compound, symmetry, system, method, result
BaPdZn₂(11-20) surface, "R3m, rhombohedral", d_slab = 8.8 Å, MACE-MPA-0 (machine-learned potential), γ_surf 0.66 J/m²
MgBeSnPbAs₄, "I-4, tetragonal", -, DFT (r2SCAN), E_form -0.24 eV atom⁻¹